Simulation summary

compound & space group & method & remark & result \\
\hline
Fm-3m KCl(100) on P63/mmc SrAgP(10-14) & - & r²SCAN+rVV10 & - & work of separation 0.447 J/m²; shortest distance across 2.80 Å; interface dipole -1.58 eV \\
CaWO4(001) (scheelite structure)/Rh(001) interface & - & r²SCAN+rVV10 with HSE06 band edges & - & electron barrier 1.93 eV \\
F-43m TiPtSn(110) on Fd-3m Si(110) & - & r²SCAN+rVV10 & - & work of separation 2.60 J/m²; shortest distance across 2.42 Å; interface dipole -0.660 eV \\
Fm-3m VN(100) on F-43m ZnSe(100) & - & r²SCAN+rVV10 & this method failed a lab check: work of separation & work of separation 0.827 J/m² \\
In0.625Al0.25Ga0.125As/In0.625Al0.375As0.1875P0.8125 heterojunction grown on InP(001) & - & HSE06+SOC & - & electron barrier from the first layer into the second 0.518 eV; hole barrier from the first layer into the second 0.346 eV; calculated first layer's gap 0.924 eV; calculated second layer's gap 1.79 eV \\
Bi2CuSc4 & P-4m2 & r²SCAN+rVV10 & - & bulk modulus 74 GPa \\
Cr7Zn2Se3S6 & P-31m & r2SCAN meta-GGA & the magnetic order is undecided & magnetic moment 0.00 μB/atom \\
trigonal BaMg2Sb2(0001) covered by cubic GaAs(111)B & - & r²SCAN+rVV10 with HSE06 band edges & - & valence offset (film less substrate) 0.526 eV; conduction offset (film less substrate) 0.666 eV \\
rhombohedral MoS2(0001) covered by rhombohedral Al2O3(0001) & - & r²SCAN+rVV10 & - & work of separation 0.433 J/m²; shortest distance across 2.78 Å; interface dipole 0.664 eV \\
Pm-3m LuMg(110) on P63mc AlN(11-20) & - & r²SCAN+rVV10 with HSE06 band edges & this method failed a lab check: a barrier's change between two metals on one substrate & electron barrier 2.37 eV; hole barrier 3.28 eV \\
Pd(001) on Y2O3(110) (bixbyite structure) & - & r²SCAN+rVV10 with HSE06 band edges & - & electron barrier 2.84 eV \\
cubic BAs(100) covered by hexagonal TaB2(10-12) & - & r²SCAN+rVV10 & - & shortest distance across 2.07 Å \\